| compound | space group | case | functional | result |
|---|---|---|---|---|
| Na2CaMgBr6 | R3 | - | OFR2 | hole conductivity effective mass (directional harmonic mean) 1.079 m0 |
| La6GeSe5 | C2/m | substitutional S impurity at the Se site (S_Se) (site 3 of 3), 1 out of 15 | DFT-r2SCAN | substitution energy -0.27 eV |
| In2GaP3 | Cm | - | r2SCAN+rVV10 | theoretical widest DOS gap near the Fermi level EF 1.139 eV; theoretical E_gap (HOMO-LUMO) 1.139 eV |
| Ba2PtPdGa6 | R-3m | neutral missing Pd atom (v_Pd), supercell of 40 atoms | DFT-r2SCAN | average outward movement of the atoms coordinating the defect site -0.214 angstrom; largest displacement of a host atom 0.218 angstrom |